crystal	system	theory	remark	result
freestanding ZrO2 membrane with (001) faces and 6 cation layers, derived from the monoclinic P21/c polymorph	2×1 cell, bare, doped with 2 Nd for Zr and 1 O vacancy per 54 Å² cell, dopants in the outermost cation layer	r2SCAN+rVV10	not checked against measurements; includes a lasting rearrangement of the host	solution energy of Nd taking up hexagonal Nd2O3 and giving off monoclinic ZrO2 -0.377 eV per Nd; doping-induced change in the vacuum level difference (dopant-side surface minus opposite surface) -1.90 eV
free-standing (001) slab of polar orthorhombic (Pca21) Hf0.5Zr0.5O2 with 6 cation layers	polar axis c, Hf and Zr in alternate planes, 1×2 cell, with 2 × (OH⁻ added on the positive face and H⁺ added on the negative face), doped with 2 Nd for Hf and 1 O vacancy per 53 Å² cell, dopants in the middle layers	LDA on r2SCAN+rVV10 geometries	not checked against measurements; the doped film is only metastable; includes a rearrangement of a face	solution energy of Nd taking up hexagonal Nd2O3 and giving off monoclinic HfO2 -0.086 eV per Nd